Calculated properties

Task: estimate the PBEsol+DMFT result for Cs2NiRhS4 (P2/c) (-1% uniaxial strain along [010]).
Answer: largest local d moment surviving at long times in the paramagnet 0.665 μ_B, max. instantaneous d moment 1.216 μ_B and effective mass enhancement 1.913

Q: What does PBEsol+DMFT give for V4N3 (I4/mmm, #139)?
A: The largest local d moment surviving at long times in the paramagnet is 0.323 μ_B, the max. instantaneous d moment is 1.802 μ_B and the effective mass enhancement is 1.415.

Task: estimate the PBEsol+DMFT result for Al4V2Y (I4/mmm, #139).
Answer: largest local d moment surviving at long times in the paramagnet 0.383 μ_B, max. instantaneous d moment 1.982 μ_B and effective mass enhancement 1.332

Task: estimate the PBEsol+DMFT result for Ni3Ru (Pm-3m, #221).
Answer: largest local d moment surviving at long times in the paramagnet 0.459 μ_B, max. instantaneous d moment 1.585 μ_B and effective mass enhancement 1.642

Q: What does PBEsol+DMFT give for Pt4Fe3Si (I4/mmm, #139)?
A: The largest local d moment surviving at long times in the paramagnet is 2.604 μ_B and the max. instantaneous d moment is 2.819 μ_B.

Task: estimate the PBEsol+DMFT result for SnOsVLi (F-43m, #216).
Answer: largest local d moment surviving at long times in the paramagnet 0.073 μ_B and max. instantaneous d moment 1.844 μ_B

Task: estimate the PBEsol+DMFT result for FeLa2MgO6 (C2/m, #12) (6 GPa).
Answer: largest local d moment surviving at long times in the paramagnet 2.066 μ_B and max. instantaneous d moment 2.353 μ_B

Task: estimate the PBEsol+DMFT result for V3Se4 (P-1, #2) (under uniaxial strain of +1.5% in the [100] direction).
Answer: largest local d moment surviving at long times in the paramagnet 2.187 μ_B and max. instantaneous d moment 2.598 μ_B